Task: estimate the r2SCAN result for half-Heusler NbRuSb [F-43m] (at 600 K).
Answer: cubic anharmonic force as a percentage of the harmonic force at classical thermal displacements 17, percent of heat-carrying phonon scattering due to four-phonon processes 7 and 100 × κC/(κP + κC) 1

Task: estimate the PBEsol on HSE06 bands + SOC result for p-type carriers in chalcopyrite CuBSe₂.
Answer: drift mobility μa along a at T = 300 K 680 cm² V⁻¹ s⁻¹ and μ_drift (∥ c, 300 K) 1000 cm² V⁻¹ s⁻¹

Q: What does r2SCAN give for BaSi₆ON₈ [No. 44]?
A: The fixed-lattice el-ph contribution to dE_g/dT at 300 K is -0.70 meV/K, the electron-phonon zero-point renormalization of the band gap (fixed lattice) is -468 meV and the phonon-induced band gap shift at 300 K (fixed lattice, including zero-point motion) is -598 meV.

Task: estimate the r2SCAN result for Cu2ZnSiS4 [Pc] (remark: without LO-TO splitting).
Answer: highest Γ-point phonon frequency 511 1/cm

Task: estimate the r2SCAN result for Sr₃(BO₃)₂ (strontium orthoborate) [No. 167].
Answer: electronic part of the relative permittivity (εel) 2.94, ionic part of the relative permittivity 6.58, index of refraction 1.71, birefringence δ 0.117, R (below Eg) 0.069 and electronic contribution to the polarizability 13.9 Å³ per formula unit

Q: What does r2SCAN and PBEsol+U give for La₂Fe₂S₅ [No. 36]?
A: The largest effective e31 of a substrate-clamped film is 0.63 C/m².

Task: estimate the r2SCAN result for Pt₅AgP [No. 123].
Answer: per cent change in a-axis length for a unit-cell volume change of 1 per cent 0.30 and percent change in lattice parameter c per 1% change in volume 0.39

Task: estimate the r2SCAN + SOC result for K₃As (potassium arsenide) [No. 194] (remark: The undoped crystal's own electrons and holes change the coefficient by 10 μV/K or more up to 10¹⁹ per cm³ at 600 K and up to 10²⁰ at 900 K, and the second set's often at heavier doping and lower temperature too. Those values, of which some even have their sign reversed, hang on the gap, and on giving electrons and holes the same relaxation time. r2SCAN usually makes a gap too narrow. HSE06 gives these bands a gap of 0.71 eV; The holes are so heavy that they may hop rather than move in bands, which the calculation assumes).
Answer: electrical conductivity per relaxation time σ/τ of the undoped material at 600 K 0.11 ×10¹⁸ per Ω m s and electrical conductivity per relaxation time σ/τ of the undoped material at 900 K 0.89 ×10¹⁸ per Ω m s